DFT results

| crystal | symmetry | case | theory | result |
|---|---|---|---|---|
| TiAgZn6 | P4/mmm, tetragonal | substitutional gold impurity at the zinc site (next to 2 Ag, 2 Ti and 8 Zn), site fraction 1/24 | HSE06 | electronic DOS in a window of about ±0.4 eV centered on the Fermi energy 0.293 states/eV per atom |
| GaAl7As4Sb4 | R3m, rhombohedral | - | r2SCAN | lattice parameter along the a axis 4.187 Å; c 82.27 Å |